Crystal; System; Functional; Remark; Result
c-SrTiO3:Sb (Pm-3m) with Sb_Ti on 12.5% of Ti sites, 2.1×10²¹ cm⁻³; periodic array of neutral dopants, at the undoped r2SCAN lattice, no spin-orbit coupling; TASK on r2SCAN geometries; "the same calculation in HSE06 missed its lab check; forms that distort the whole host were lower"; "calculated change in Eg on adding as many electrons to the undoped host in jellium 0.203 eV; optical effective mass for the same electron doping modelled by a uniform neutralising background instead of dopants 0.807 m₀; unscreened free-carrier plasma energy of the undoped crystal with as many electrons and a uniform neutralising background 1.89 eV"
F-43m InSb host with calcium incorporated at 3.12% of the indium lattice positions (4.5×10²⁰ cm⁻³); periodic array of neutral dopants, at the undoped r2SCAN+rVV10 lattice, no spin-orbit coupling; HSE06 on r2SCAN geometries; this method missed its lab check; "calculated band gap change of the undoped host at the same hole concentration in a jellium background -0.012 eV; absorption-edge blueshift for the pristine host with as many holes and a uniform compensating background 0.392 eV; hole optical mass in the jellium-doped pure host at equal carrier density 0.369 m₀; unscreened plasma frequency ħω_p (undoped host, same hole density, compensating jellium) 1.30 eV"
F-43m CdTe host with aluminum incorporated at 3.12% of the cadmium lattice positions (4.5×10²⁰ cm⁻³); periodic array of neutral dopants, at the undoped r2SCAN+rVV10 lattice, no spin-orbit coupling; HSE06 on r2SCAN geometries; this method missed its lab check; calculated change in Eg on adding as many electrons to the undoped host in jellium -0.048 eV
F-43m BP with [Si_B] = 1.3×10²¹ cm⁻³ (3.12% of B sites); periodic array of neutral dopants, at the undoped r2SCAN lattice, no spin-orbit coupling; HSE06 on r2SCAN geometries; this method missed its lab check; "calculated change in Eg on adding as many electrons to the undoped host in jellium -0.033 eV; optical effective mass for the same electron doping modelled by a uniform neutralising background instead of dopants 0.407 m₀; unscreened free-carrier plasma energy of the undoped crystal with as many electrons and a uniform neutralising background 2.13 eV"